First-principles data

[DFT (PBEsol)] Sc6AgTeSe [P-62m]: mean density of states in a window of roughly ±0.4 eV centred on EF = 1.078 states/eV per atom
[TPSS] Cr2CN [Pmma]: mean density of states in a window of roughly ±0.4 eV centred on EF = 0.535 states/eV per atom
[DFT-LDA] BaGa6 [Cmcm]: mean density of states in a window of roughly ±0.4 eV centred on EF = 0.332 states/eV per atom
[v2-sregTM] CoAu2Cu3Sn6 [P3m1]: mean density of states in a window of roughly ±0.4 eV centred on EF = 0.431 states/eV per atom
[OFR2] TaCoIrAl5 [P2], ordered Pmm2 structure: mean density of states in a window of roughly ±0.4 eV centred on EF = 0.479 states/eV per atom
[r2SCAN meta-GGA] Zr3PtPdNiAl3 [P-62m]: mean density of states in a window of roughly ±0.4 eV centred on EF = 0.426 states/eV per atom
[vdW-DF-cx] LaLu5Ru4Ni2 [I4/mmm]: mean density of states in a window of roughly ±0.4 eV centred on EF = 0.514 states/eV per atom
[r2SCAN+D3(BJ)] CaMgTi4O8 [Amm2]: mean density of states in a window of roughly ±0.4 eV centred on EF = 0.416 states/eV per atom